First-principles data

r²SCAN (VASP) predicts that Se on P's site at the intrinsic stacking fault on (111) in GaP [F-43m] (charge +1, relative to its site in the bulk on the polar fault's lower-energy side) (remark: not checked against measurements; uncertain by about 0.005 eV from the potential step across the fault) has an E_site (hexagonal stacking, 0.4 Å from the fault midplane toward the anion face) of -0.025 eV, a site energy ΔE in a hexagonal (h) stacking environment, 2.8 Å from the centre of the planar defect towards the cation-terminated face of -0.021 eV, an E_site (cubic stacking, 3.6 Å from the fault midplane toward the anion face) of -0.002 eV, an E_site at d = 5.9 Å from the fault center (cation-face side, cubic layer) of 0.003 eV and an E_site (cubic stacking, 9.9 Å from the fault midplane toward the anion face) of 0.001 eV.
transition-state theory on optB88-vdW//r²SCAN+rVV10 predicts that the reaction [C5H7O2]* + TiCl4 → Cl* + [C5H7O2]TiCl3 at a full inhibitor layer of acetylacetone (enol) (bound by Hacac + NH2* → C5H7O2* + NH3; 3.4 per nm²), less one molecule per cell, on NH₂/NH-terminated amorphous Si₃N₄ (4.3 NH₂/nm², 4.3 NH/nm²) (1.16 nm² periodic slab, gas held at 10 Pa) (remark: not checked against measurements; its edge-sharing tetrahedra may be unusually reactive; one patch of a glass that a learned potential made; the slab has a lower form; with estimated vibrations) has a log10 of the net rate per site in s⁻¹ at 150 °C, ignoring competing reactions of -18.9, a log10 of the net rate per site in s⁻¹ at 250 °C, ignoring competing reactions of -15.5 and a log10 of the net rate per site in s⁻¹ at 350 °C, ignoring competing reactions of -13.2.
r²SCAN-D4//ωB97X-D3(BJ) predicts that the gas-phase dissociative electron attachment e⁻ + InEt → In⁻ + C2H5 (remark: not checked against measurements; an atom's spin-orbit lowering may be too small) has an Eth (thermochemical, 0 K) of 1.27 eV.
r²SCAN on r²SCAN+rVV10 geometries predicts that the reaction Si-CH3 + NH3 → Si-NH2 + CH4 of one molecule with one Si-CH3 bond in low-k organosilicate glass (SiCOH) with a 2:3 CH3:Si ratio (Si₂₇C₁₈O₄₅H₅₄ supercell) (one bond chosen as representative, 1.84 Å long, coordination 3 O + 1 C at the attacked Si and 3 H + 1 Si at the leaving C, angles to the bond at that C 109°, 111°, 113°) (remark: the same calculation in r2SCAN+rVV10 missed its lab check on reaction energies; the glass is a bond-switching model) has an E(reacted glass) + E(gas-phase by-product) − E(pristine glass) − E(gas-phase reactant) of -0.74 eV.
r²SCAN+rVV10 predicts that substitutional N on the S sublattice next to an adjacent V_S in the same S sublayer of unsupported monolayer 2H-WS₂ (remark: not checked against measurements) has a binding energy for neutral pair from neutral constituents (positive means attraction) of 0.05 eV.
DD-r²SCAN predicts that F on O's site next to N on O's site in MgO [Fm-3m] (in its lowest form at each charge) (remark: the pair may not be bound; the supercell may bias an open shell's anisotropy; not checked against measurements) has a min. slope of formation energy vs. (001) biaxial tensile strain across orientational variants of the defect, q = +2, EF = VBM of -127 meV/%, a (dE_f/dε_∥)_max over orientations, (001) biaxial strain, tension positive, q = +2, EF = E_VBM of -105 meV/%, a dE_f/dε for uniaxial stress ∥ [110] (ε > 0 in tension, q = +2, EF = E_VBM, min. over orientations) of -77 meV/% and a max. dE_f/dε over orientations (uniaxial stress ∥ [110], tensile ε > 0, q = +2, EF = E_VBM) of -22 meV/%.
rev-vdW-DF2 predicts that an ordered monolayer of the thiol C6H6S (R-SH → RS* + ½ H2, R = phenyl) on bare W(110) substrate (grafting density 4.04 molecules/nm², 2 per simulation cell) (remark: this kind of calculation missed its lab check) has a coating thickness t (highest atom of the surface before coating to highest atom of the monolayer, H ignored) of 6.1 angstrom.
ωB97M-V//ωB97X-D3(BJ) predicts that gaseous Ni(MeCp)F (name: fluoro(methylcyclopentadienyl)nickel) (remark: spin-contaminated) has a cation energy change on optimisation from the neutral molecule's geometry of -0.25 eV.
r²SCAN molecular dynamics gives the C knock-on in SiC (carborundum) [F4̄3m, no. 216] (184-atom simulation box at 0 K, individual trajectory at recoil energy 29.7 eV, 4 bonded Si neighbours, impulse along [-0.08 -1 -0.75] at 33° to the direction towards one of them, C atom 3.0 Å forward along the recoil axis and 0.5 Å off it) a t(E_pot,max) of 40.9 fs, a distance between the recoiling atom and its original site at the time of maximum PE of 3.69 angstrom, a d_min(C–C) reached in the cell of 1.20 angstrom, a shortest C-Si interatomic distance in the supercell during the trajectory of 1.29 angstrom and a d_min(Si–Si) reached in the cell of 2.18 angstrom.
r²SCAN molecular dynamics gives the O knock-on in Al₂O₃ (aluminium oxide) (corundum phase, 190 atoms, 0 K, recoil atom 4-fold coordinated by Al, initial velocity at ≈3° to [101̄0] and 39° to the vector toward a coordinating atom, along a line passing 0.2 Å from the O atom 2.9 Å in front) a maximum PKA displacement at a recoil energy of 35.7 eV of 3.38 angstrom, a maximum PKA displacement at a recoil energy of 42.8 eV of 3.58 angstrom, a maximum PKA displacement at a recoil energy of 51.4 eV of 4.03 angstrom, a maximum PKA displacement at a recoil energy of 56.3 eV of 4.89 angstrom and a maximum PKA displacement at a recoil energy of 61.6 eV of 4.80 angstrom.
RPBE//rev-vdW-DF2 gives the reaction TaCp(CO)4* + H* → Ta(CO)4* + CpH* on Al-terminated Al3Ta(110) (remark: the surface itself rearranges; only an estimate, as no saddle converged) an activation barrier with respect to the separately adsorbed reactants of 1.94 eV.
RPBE//rev-vdW-DF2 predicts that the bond scission of adsorbed CH₃C(O)CC(CH₃)O that gives CH₃CCC(CH₃)O* and O* on molybdenum (110) has an activation energy from the adsorbed reactant of 0.47 eV.
HSE06-D3(BJ)//r²SCAN+rVV10 predicts that the reaction AcOH → OAc* + H* (by O-H scission, opening one of the surface's Si-O bonds; AcOH = acetic acid) on a-SiO₂ with an OH site density of 4.1 sites/nm² (1.45 nm² surface unit cell) (remark: not checked against measurements; one patch of a glass that a learned potential made; the slab has a lower form) has a reaction energy before product desorption, relative to the separated reactants of -0.85 eV.
HSE06 ΔSCF predicts that an O atom (bonded to 2 Si at 1.67 to 1.70 Å, 1 Zr at 2.48 Å and 1 Hf at 2.53 Å; 0.3 Å into the amorphous SiO2 from the interface) in a stack of o-phase Hf₀.₅Zr₀.₅O₂(100) on an amorphous SiO₂ layer (remark: atoms' shifts narrowly missed their lab check; one small model of the interface; the alloy is an ordered stand-in; includes this model's interface dipole) has an O 1s XPS chemical shift referenced to the mean line in the interior of the orthorhombic Hf₀.₅Zr₀.₅O₂ of 2.56 eV.
LAK on r²SCAN geometries gives an O atom (bonded to 1 Ga and 3 Zn; 2.85 Å from the defect) (the higher in coupling of 2 such) at an O vacancy holding two H (charge +2; as one H on metal and a hydroxyl; the missing O was bonded to 2 Ga and 1 Zn; nearest metals Ga at 1.8 Å, Ga at 1.9 Å, Zn at 2.3 Å, Zn at 2.7 Å and Zn at 3.6 Å) in amorphous Ga-Zn oxide (Ga:Zn = 1:2) (remark: such values missed their lab check; a learned potential made the glass) a C_Q (e²qQ/h) of ¹⁷O of 3.51 MHz.
rev-vdW-DF2 predicts that H loss from adsorbed cyclopentadienyl to give cyclo[CCHCHCHCH]* and H* on Ru(0001) has a C-H bond length in the transition state (breaking bond) of 1.68 angstrom, an abs(ν_imag) at the TS, rigid slab of 866 cm-1, a net Bader charge of the adsorbate at the transition state of -0.49 e and a zero-point energy correction to the forward activation energy of -0.17 eV.